First-principles data

Within r²SCAN+rVV10, the P21/c monoclinic phase of Hf0.25Zr0.75O2 with Al dopants at 6.25% of cation sites and charge-neutralizing O vacancies at 1.56% of sites (no applied stress, one SQS realization with cell contents Zr23Hf7Al2O63) (remark: not checked against measurements) is found to have a mean high-frequency relative permittivity of 4.69.

The fluorine-nitrogen pair (F_O–N_O) in cubic yttrium oxide (charge -1, spin 1/2, about C1 symmetry, nucleus: Y with 5 O at 2.23 to 2.36 Å and 1 F at 2.32 Å, with the most spin) was studied in HSE06 (remark: this charge is never the stable one), where its Voronoi atomic spin population ρ equals 0.145 electrons, its s contribution to the site's PAW-sphere spin magnetisation equals 0.008 electrons, its spin-up minus spin-down p occupation in the atom's PAW sphere equals 0.025 electrons, its d-orbital spin population in the atom's PAW sphere equals 0.069 electrons and its atomic f spin population ρf (PAW sphere) equals 0.004 electrons.

Within RPBE on r²SCAN geometries, palladium replacing aluminum (Pd_Al) in vanadium aluminum carbide [P63/mmc] (remark: not checked against measurements) is found to have a defect formation energy of dissolved Pd, chemical potentials fixed by bulk Pd and bulk Al of 0.12 eV.

Within rev-vdW-DF2, the TS for inward diffusion of F at Si-terminated Mo3Si(110) (the weakest-bound atom of a 10.3 F atoms/nm² adlayer (7 per cell), others kept on the surface, between its most stable site within 2.15 Å below the surface and that 2.15–4.3 Å deep) is found to have a height h of F above the top atoms of the bare surface of -2.99 angstrom, a F–Si NN distance of 1.80 angstrom, a F–Mo NN distance of 2.04 angstrom, a distance from F to its nearest F neighbor in the adlayer of 4.87 angstrom and a F Bader charge of -0.93 e.

Within ωB97M-V/SMD//B3LYP-D4, TS2 for cleavage of the Ta–O bond of the Ta2O5 model cluster TaO(OH)2-OTaO(OH)2 by HF in water (6 further explicit waters, etchant at 1 mol/L, a path on which the metal first binds the new group; at this point: H transfer) is found to have a Ta–O(leaving group) Wiberg bond index of 0.65, an IAO partial charge of the central Ta of 2.04 e and an intrinsic atomic orbital (IAO) charge of the departing oxygen of -0.84 e.

the aqueous cleavage of the Si-O bond of Si(CH3)2-O in the ring Si(CH3)2O(SiH2O) (a cluster model of a low-k organosilicate) by HF with H3O⁺ (associative reaction path, 1 M etchant as a preformed complex, 3 added explicit waters) was studied in PBE0-D3(BJ)/SMD//B3LYP-D4 (remark: this method missed its lab check), where its overall free-energy barrier ΔG‡ (25 °C, largest climb from the reactants or any earlier minimum) equals 42.0 kJ/mol and its common logarithm of the transition-state theory (TST) rate per bond per second with 1 molar pre-associated etchant at 25 °C equals 5.4.

The etch step *PH + HF(g) → F (on 1 In) + *PH-H (HF splitting its H-F bond; once the site has reacted with 1 HF) on pristine InP(110) (simulation box with 1.47 nm² in-plane area) was studied in HSE06-D3(BJ)//r²SCAN+rVV10 (remark: its k-points omit Γ, so the gap may be too wide), where its calculated initial thin-slab band gap including surface states equals 2.29 eV, its slab valence band maximum (VBM) including surface states, relative to vacuum, before reaction equals -6.14 eV, its LUMO level of the slab before the etch step (E_vac = 0) equals -3.85 eV and its calculated energy gap Eg of the thin slab with its surface states after reaction, before product desorption equals 2.29 eV.

scandium and tungsten co-doped tetragonal-phase ZrO2 (P42/nmc), at 6.25% and 3.12% of cation sites, respectively (no applied stress, one SQS realization with cell contents Zr29Sc2WO64) was studied in r²SCAN+rVV10 (remark: the cell is held, and may deform if free), where its effective polar optical phonon frequency equals 214 cm^-1.

Within r2SCAN, heavily O-doped Si3Ge (P-4m2) with 2.08% substitution on the Si sublattice (7.5×10²⁰ cm⁻³) (ordered alloy, periodic array of neutral dopants, site beside 2 Si and 2 Ge, at the undoped r2SCAN lattice, a competing form, site symmetry m) (remark: not checked against measurements) is found to have a ΔE with respect to the energetically preferred structure of site symmetry mm2 of 0.83 eV, an average bond length around O of 2.287 angstrom, a shortest O nearest-neighbor distance of 1.739 angstrom, a d_max(O–NN) of 3.066 angstrom and an off-centre displacement of oxygen of 0.77 angstrom.

the breaking of the Sn-O bond in a cluster model of SnO2, Sn(OH)2F-OSn(OH)3, by aqueous H2O2 along a pathway that preserves the latter's O-O bond (3 additional explicit water molecules, 1 M etchant, pathway in which the metal first binds the incoming group) was studied in ωB97M-V/C-PCM//B3LYP-D4 (remark: this method missed its lab check; includes the metal's uptake of water; the metal may hold too few waters; forms with a further bridge, which can be much lower, were left out), where its Gibbs free energy of association of the separated reactants into the reactant complex at 25 °C equals -94.2 kJ/mol, its activation free energy from the separated reactants to the first transition state (Sn–O bond formation) at 25 °C equals -82.3 kJ/mol, its Gibbs free energy of the first intermediate (bond intact, new non-water ligand on the metal) relative to the separated reactants at 25 °C equals -109.4 kJ/mol, its free energy of the hydrogen-transfer transition state TS2 with respect to the isolated reactants at 25 °C equals -85.8 kJ/mol, its relative free energy of the bond-intact second intermediate bearing a new non-aqua ligand on the metal (25 °C, sum of isolated reactants set to zero) equals -117.7 kJ/mol and its Gibbs energy of the third activated complex (breaking of the Sn-O bond and transfer of H) minus that of the separated reactants at 25 °C equals -59.1 kJ/mol.

A surface Zn atom (bonded to 3 O, and to O of the adsorbate; level with the adsorbate-free surface's top heavy atom; one of 2 alike) beside reacted hexafluoroacetylacetone (enol) (split into C5HF6O2 (on Zn) and H (on O)) on ZnO(10-10) (wurtzite, clean surface) (areal coverage of 0.75 per square nanometer) was studied in HSE06 ΔSCF on r²SCAN+rVV10 geometries (remark: its lab check passed, but had no case like this; other products may be lower), where its Zn 2p3/2 binding energy shift relative to the substrate peak equals 0.24 eV.

An As atom (bonded to 1 H at 1.51 Å, 1 Al at 2.45 Å, 1 Ga at 2.53 Å and 1 In at 2.66 Å; bonded to the added H; 1.4 Å into the In0.5Ga0.5As from the interface) at a regular As-As bond with added 2 H (charge +2; 1.1 Å into the In0.5Ga0.5As from the interface) in a stack of Al2O3 on As-terminated In0.5Ga0.5As(001) was studied in PBEsol ΔSCF on HSE06 geometries (remark: atoms' shifts narrowly missed their lab check; one small model of the interface; the alloy is an ordered stand-in; atoms move off their sites), where its As 3d BE shift (reference: mean line position inside defect-free In0.5Ga0.5As) equals 0.70 eV, its As 3d core-level shift in the initial-state approximation, relative to the average for atoms inside the In0.5Ga0.5As in the absence of the defect equals 0.34 eV and its total As 3d BE shift minus its initial-state part (ref. mean line inside defect-free In0.5Ga0.5As) equals 0.36 eV.

An In atom (bonded to 6 O; 3.42 Å from the defect) at interstitial H (charge -1; as H on metal; nearest metals Zn at 1.6 Å, Zn at 2.4 Å, In at 2.7 Å, In at 3.3 Å and In at 3.4 Å) in amorphous InZnO_x (In/Zn = 2/1) was studied in HSE06 on r²SCAN geometries (remark: such values missed their lab check, which had only other elements; a learned potential made the glass; usually not the lowest form at this charge), where its ¹¹⁵In quadrupolar coupling constant C_Q equals -203 MHz.

the SiH3Cl* → SiH2Cl* + H* elementary reaction on Si-terminated PtSi ((011) facet, axes b < a < c) with an Pt precoverage of 17.7 per nm² (slab area 1.58 × 10⁻¹⁴ cm² per cell) was studied in optB88-vdW//rev-vdW-DF2 (remark: not checked against measurements; an adsorbed state may be short-lived; it may split as it lands), where its ΔEr (each adsorbed species calculated separately) equals -1.17 eV.

an added Ru atom in a-TeO2 (charge state -1, EF at midgap, averaged over the lowest-energy site of each cell) was studied in r²SCAN+rVV10 on r²SCAN geometries (remark: not checked against measurements; a learned potential made the glass), where its solution energy relative to bulk Ru equals 1.71 eV and its solution energy relative to a free Ru atom equals -4.97 eV.

A surface Zr atom (bonded to 6 O, and to Cl of the adsorbate; 1.5 Å below the adsorbate-free surface's top heavy atom; one of 2 alike) beside intact adsorbed AlCl3 on ZrO2(-111) (monoclinic, hydroxylated, bridging OH at 4.5 nm⁻²) (areal coverage of 0.75 per square nanometer) was studied in r²SCAN ΔSCF on r²SCAN+rVV10 geometries (remark: its lab check passed, but had no case like this; its calibration, in a metal, may not carry over; a bond of the surface opens; less sure for a transition metal in a compound), where its Zr 3d5/2 binding energy (referenced to the vacuum level of the adsorbate-free surface, calibrated to one measured line) equals 186.16 eV.

A Ga atom (neighbours O at 1.93, 1.94, 1.95 and 2.09 Å; nearest metal Ga at 2.97 Å; 1.82 Å from the defect) with the most spin in its sphere at an O vacancy holding one H (charge 0; as H on metal; the missing O was bonded to 3 Ga; nearest metals Ga at 1.6 Å, Ga at 1.8 Å, Ga at 2.3 Å, Ga at 3.3 Å and Ga at 3.7 Å) in am-Ga2O3 was studied in LAK on r²SCAN geometries (remark: not checked against measurements; a learned potential made the glass; the isotropic part lacks core polarization; this form is never the stable one in HSE06), where its Fermi contact term of the ⁶⁹Ga nucleus equals 2960 MHz, its ⁶⁹Ga hyperfine tensor principal component with the smallest absolute value equals 2894 MHz, its gallium-69 principal hyperfine parameter A of intermediate magnitude equals 2897 MHz and its principal value of A(⁶⁹Ga) with the largest magnitude equals 3087 MHz.

Within r²SCAN on HSE06 geometries, the tantalum-yttrium pair (Ta_Hf–Y_Zr) in HZO [Pc] (polar orthorhombic phase, Hf and Zr in alternate (001) planes, charge +1, spin 1/2, about C1 symmetry, nucleus: Hf with 7 O at 2.09 to 2.26 Å, 2.11 Å from the atom with the most spin) (remark: a lower, rearranged state exists) is found to have a Voronoi atomic spin population ρ of -0.011 electrons.

Within DD-RSH-CAM, palladium replacing bismuth (Pd_Bi) in tellurobismuthite (bismuth telluride) (remark: spin-orbit coupling matters here, and is left out; less sure for a partly filled d or f shell; a charge may not be stable; this method missed its lab check) is found to have a transition level ε(+1/0) measured from the VBM of 0.09 eV, a transition level ε(+1/0) measured down from the CBM of 0.60 eV, a transition level ε(0/−1) measured from the VBM of 0.23 eV, a transition level ε(0/−1) measured down from the CBM of 0.46 eV, a transition level ε(−1/−2) measured from the VBM of 0.54 eV and a transition level ε(−1/−2) measured down from the CBM of 0.15 eV.

A loss peak (mostly the O-H stretch of hydrogen-bonded OH2 bonded to Mg) in the infrared difference spectrum (after less before, reacting groups only, field normal to the surface, 20 cm-1 line width) of the step Mg-O-H* + HfCl4 → Mg-O-HfCl3* + HCl (earlier: MgCp2 binds at O-H and loses Cp as CpH, then H2O replaces the grafted group's Cp with OH, releasing CpH) on α-cristobalite SiO2(101) with 4.9 single silanols per nm² (1.6 nm² cell) was studied in r²SCAN+rVV10 (remark: such values missed their lab check in r2SCAN+rVV10; other bonds also changed, which the equation doesn't show; the product may have lower forms), where its harmonic frequency equals 3255 cm^-1.

Within r²SCAN on HSE06 geometries, niobium replacing aluminum (Nb_Al) in alpha-alumina (charge +1, spin 1/2, about C1 symmetry, nucleus: Al with 6 O at 1.85 to 1.98 Å, 3.59 Å from the atom with the most spin) (remark: the isotropic part lacks core polarization) is found to have a ²⁷Al Fermi contact coupling A_iso of 14.0 MHz and an axial part b of the aluminum-27 hyperfine interaction (A∥ = A_iso + 2b) of 1.06 MHz.

Within r2SCAN, an O atom (bonded to 3 Zn; 2.77 Å from the defect) at interstitial H (charge -1; as a hydroxyl; nearest metals Zn at 2.5 Å, Zn at 2.5 Å, Zn at 3.3 Å, Zn at 3.4 Å and Zn at 3.6 Å) in amorphous GaZnO_x (Ga/Zn = 1/5) (remark: not checked against measurements; a learned potential made the glass; it may ionize in a larger cell; metals trap two of the electrons, and in HSE06 such forms are almost never as stable as charge +1; without the cell's charged background, about 0.2 eV higher per unit of positive charge; with the core hole its sign may differ) is found to have an O 1s binding energy shift without final-state effects, relative to the O average in the defect-free film of -0.45 eV and an initial-state oxygen 1s core-electron binding energy minus that of the same atom without the defect of 0.06 eV.

The band of the symmetric Ru-F stretch of F bonded to three Ru (one mode per cell) at the reacting site before the step F* + SiF3* → SiF4 (earlier: SiF4 dissociates at its bond to F) on clean Ru(0001) (computational cell 1.0 nm² in area) was studied in PBEsol (remark: such values missed their lab check in r2SCAN+rVV10), where its harmonic frequency equals 384 cm^-1.

An ordered monolayer of the carboxylic acid C12H22O2 (R-COOH → RCOO* + H*, R = undec-10-enyl, H* on a surface anion) on bare anatase TiO2(101) was studied in BEEF-vdW on rev-vdW-DF2 geometries (remark: this kind of calculation missed its lab check), where its surface density that minimises the energy per adsorbed molecule (2.58, 3.45 and 5.17 compared) equals 3.45 molecules/nm².